Calculated properties

formula & space group & functional & remark & energy of mixing from TaNb3O8 and TaTi3O8 in the Pmmm structure [meV/atom] \\
\hline
orthorhombic TaTi$_2$NbO$_8$ & #47 & r²SCAN & doubtful: the cell and its end members may not have kept one structure & -19.38 \\